{"compound": "SrAg2GeS4", "space_group": "I222", "method": "evGW0@r²SCAN", "calculated band gap [eV]": 1.51, "experiment": "SrAg2GeS4 (tetragonal): band gap 1.73 eV"}